First-principles data

calcite-type GaBO3 [No. 167], Cd-for-B substitution, 1 in 8; SevenNet-l3i5 (machine-learned potential); substitution energy: 7.82 eV
AlGaO3 [No. 161], Pb-for-Ga substitution, 1 in 8; PBE; substitution energy: 4.34 eV
ordered Ga0.5Al0.5P0.5Sb0.5 [No. 160], Mg-for-Al substitution, 1 in 7; PBEsol; substitution energy: 0.46 eV
SiO2 [No. 182], N-for-O substitution (site 2 of 2), 1 in 24; SevenNet-l3i5 (machine-learned potential); substitution energy: 5.37 eV
Ga2InSc3N6 [No. 8], Hg-for-In substitution, 1 in 4; LDA (remark: doubtful: it includes the strain energy of another functional's geometry); substitution energy: 3.08 eV
TiSn2SSe5 [P3m1], Sb substituting for Se (site 5 of 5), 1 in 20; PBE+D3(BJ); substitution energy: 1.37 eV
Sb2STe2 [R3m], Br substituting for S, 1 in 7; PET-OMat-S+D3(BJ) (machine-learned potential); substitution energy: -0.59 eV
NbC [I4/mmm], B substituting for C, under +1.6% of biaxial strain in the (001) plane, 1 in 16; PBEsol; substitution energy: 0.09 eV
Bi3SbSeTe5 [No. 1], Sn-for-Bi substitution (next to 1 Se and 5 Te), 1 in 9; SevenNet-0+D3(BJ) (machine-learned potential); substitution energy: -0.15 eV
rocksalt ZrC, Ta-for-Zr substitution, 1 in 16; PBEsol; substitution energy: 0.19 eV
rocksalt PbTe [No. 225], Hg-for-Pb substitution, 1 in 16; PBE (remark: doubtful); substitution energy: 1.03 eV
Ca2Mg3In [R-3m], Cd substituting for Mg, 1 in 12; PET-MAD-S 1.6 (machine-learned potential); substitution energy: -0.39 eV
NbTa3C3 [No. 160], P-for-C substitution (site 2 of 3), 1 in 12; MS2 (remark: doubtful: it includes the strain energy of another functional's geometry); substitution energy: 2.10 eV
ordered In0.5Ga0.5Se0.5Te0.5 [No. 1], Sb-for-Te substitution (site 1 of 2), 1 in 8; MACE-MPA-0+D3(BJ) (machine-learned potential); substitution energy: 0.88 eV
Nb2CP [P63/mmc], Ta substituting for Nb, 1 in 16; PET-OMAD-S (machine-learned potential); substitution energy: 0.03 eV
Co3Nb [No. 194], Ti-for-Nb substitution, 1 in 6; LDA (remark: doubtful: it includes the strain energy of another functional's geometry); substitution energy: 0.24 eV
TiZrHfN3 [No. 156], As-for-N substitution (next to 3 Hf and 3 Zr), 1 in 12; SCAN (remark: doubtful: it includes the strain energy of another functional's geometry); substitution energy: 5.65 eV
HfSiO4 [No. 216], Ga-for-Si substitution, 1 in 4; RPBE; substitution energy: 5.68 eV
CaCdF4 [P4/mmm], Y substituting for Cd, 1 in 4; PBE; substitution energy: -5.40 eV
beta-Si3N4 [No. 176], O-for-N substitution (site 1 of 2), 1 in 16; PBEsol; substitution energy: 1.01 eV
ordered Ga0.5Al0.5Bi [No. 1], Sb-for-Bi substitution (site 6 of 6), 1 in 12; MACE-MPA-0 (machine-learned potential); substitution energy: -0.38 eV
fluorite-type In2Au, Cd-for-In substitution, 1 in 16; PBEsol; substitution energy: 0.11 eV
YGe3 [C2/c], Zr substituting for Y, 1 in 8; PBEsol; substitution energy: 0.27 eV
ordered In0.5Ga0.5As0.5Sb0.5 [No. 156], P-for-As substitution, 1 in 9; PET-OMAD-S (machine-learned potential); substitution energy: 0.12 eV